First-principles data

Formula	Space group	Case	Method	Remark	Result
Ag2GaAlTe4	I-4	vanadium-on-gallium substitution	r2SCAN+rVV10 with HSE06 band edges	-	unpaired-spin count for q = +1 1; unpaired-spin count for q = 0 2; unpaired-spin count for q = -1 3
lanthanum disilicate	C2/m	fluorine-on-oxygen substitution, Wyckoff site 4i, x = 0.36, y = 0, z = 0.71	r2SCAN with HSE06 band edges	further charges may be stable	unpaired-spin count for q = +1 0.00; unpaired-spin count for q = 0 1
2H-copper aluminum oxide	-	interstitial hydrogen atom	r2SCAN with HSE06 band edges	-	unpaired-spin count for q = +1 0.00; unpaired-spin count for q = 0 1; unpaired-spin count for q = -1 0.00
Mg2CdZnS4	I-42m	N on S's site	r2SCAN with HSE06 band edges	-	unpaired-spin count for q = +2 1; unpaired-spin count for q = +1 0.00; unpaired-spin count for q = 0 1; unpaired-spin count for q = -1 0.00
wurtzite aluminum nitride	-	interstitial titanium atom	r2SCAN with HSE06 band edges	-	unpaired-spin count for q = +4 0.00; unpaired-spin count for q = +3 1; unpaired-spin count for q = +2 2; unpaired-spin count for q = +1 3; unpaired-spin count for q = 0 2
B6O	R-3m	N on O's site	r2SCAN with HSE06 band edges	further charges may be stable	unpaired-spin count for q = 0 1; unpaired-spin count for q = -1 0.00
Ba2LaNbO6	C2/m	yttrium-on-barium substitution	r2SCAN with HSE06 band edges	further charges may be stable	unpaired-spin count for q = +1 0.00; unpaired-spin count for q = 0 1
Ge2SeS	Pmc21	nitrogen-on-selenium substitution	r2SCAN+rVV10 with HSE06 band edges	further charges may be stable	unpaired-spin count for q = 0 1; unpaired-spin count for q = -1 0.00
CuAl3P2Se2	P-4m2	vacant aluminum site, Wyckoff position 2f (0.5, 0.5, 0.26)	r2SCAN with HSE06 band edges	further charges may be stable	unpaired-spin count for q = -2 1; unpaired-spin count for q = -3 0.00
C11H16Cl3N5Pd	P-1	sulfur-on-chlorine substitution, Wyckoff site 2i, x = 0.05, y = 0.89, z = 0.79	r2SCAN+rVV10 with HSE06 band edges	-	unpaired-spin count for q = 0 1; unpaired-spin count for q = -1 0.00
stannite-type copper cadmium tin selenide	-	manganese-on-tin substitution	r2SCAN with HSE06 band edges	further charges may be stable	unpaired-spin count for q = 0 3; unpaired-spin count for q = -1 4; unpaired-spin count for q = -2 5
β-BaHf(PO4)2	-	nitrogen-on-oxygen substitution, Wyckoff site 6i, x = 0.18, y = 0.82, z = 0.33	r2SCAN with HSE06 band edges	The perfect crystal gains by a distortion that a defect or a carrier set off in another calculation, so it is probably unstable at 0 K, and these numbers are for the undistorted form	unpaired-spin count for q = +1 2; unpaired-spin count for q = 0 1; unpaired-spin count for q = -1 0.00
Ca3Ga2N4	C2/c	calcium on the gallium site	r2SCAN with HSE06 band edges	further charges may be stable	unpaired-spin count for q = 0 1; unpaired-spin count for q = -1 0.00
rock-salt magnesium selenide	-	scandium-on-magnesium substitution	r2SCAN with HSE06 band edges	further charges may be stable	unpaired-spin count for q = +1 0.00; unpaired-spin count for q = 0 1
chalcopyrite InAlAs2	-	arsenic on the aluminum site	r2SCAN+rVV10 with HSE06 band edges	-	unpaired-spin count for q = +2 0.00; unpaired-spin count for q = +1 1; unpaired-spin count for q = 0 0.00
PdGeO4	C2/m	interstitial H	r2SCAN+rVV10 with HSE06 band edges	further charges may be stable	unpaired-spin count for q = +1 0.00; unpaired-spin count for q = 0 1